Simulation summary

With PET-MAD-S 1.6+D3(BJ) (machine-learned potential), we obtain for BeZn2Te3 (P3m1) (pressure: 1 GPa) a volume of 25.6 A^3/atom.